DFT results

O2SSb2 (space group C2/c) was studied in DFT-PBEsol, where its hole effective mass (harmonic mean over directions) equals 1.068 m_e.

Within MS-B86bl, F6InNaTi (space group P312) is found to have a hole effective mass (harmonic mean over directions) of 1.591 m_e.

Within rVV10, SSe7Sn3Zr (space group P3m1) (remark: doubtful: the gap is so narrow that the bands may be inverted) is found to have a hole effective mass (harmonic mean over directions) of 0.541 m_e.

Within DFT-r2SCAN, Cd5S5SeZn (space group P3m1) is found to have a hole effective mass (harmonic mean over directions) of 0.401 m_e.

CaClCs2I3 (space group Immm) was studied in DFT-HSE06 (remark: doubtful), where its hole effective mass (harmonic mean over directions) equals 1.576 m_e.

Within PBEsol+U, HgMg2S3TeZn (space group Cm) is found to have a hole effective mass (harmonic mean over directions) of 0.373 m_e and a mixing energy relative to Mg2HgZnS4 and Mg2HgZnTe4 in the I-42m structure of 24.92 meV atom⁻¹.

In3GaTeSe2S (space group Cm) was studied in r²SCAN+D3(BJ), where its hole effective mass (harmonic mean over directions) equals 0.390 m_e, its largest normal-mode wavenumber at the simulation cell's Brillouin-zone center equals 278.2 cm-1 and its mixing energy relative to In4TeSe2S and Ga4TeSe2S in the Cm structure equals 31.51 meV atom⁻¹.

Within DFT-PBEsol, AgAu2NaSe2 (space group C2/m) is found to have a hole effective mass (harmonic mean over directions) of 0.494 m_e, a polycrystalline shear modulus in the Voigt-Reuss-Hill approximation of 7.83 GPa, an isotropic Young's modulus in the Voigt–Reuss–Hill (VRH) scheme of 20.93 GPa, a Hill-averaged Poisson ratio of 0.336 and a polycrystalline longitudinal sound velocity of 2.059 km s⁻¹.

KRbTe (space group F-43m) was studied in DFT-r2SCAN (remark: doubtful), where its hole effective mass (harmonic mean over directions) equals 2.643 m_e.

Sn3SeS5 (space group P3m1) was studied in DFT (LDA), where its hole effective mass (harmonic mean over directions) equals 0.546 m_e.

Within TPSS, NaRbTa2S4 (space group P-3m1) is found to have a hole effective mass (harmonic mean over directions) of 0.497 m_e.

Within DFT-r2SCAN, Hf2O7Pb3 (space group I4/mmm) is found to have a hole effective mass (harmonic mean over directions) of 0.565 m_e.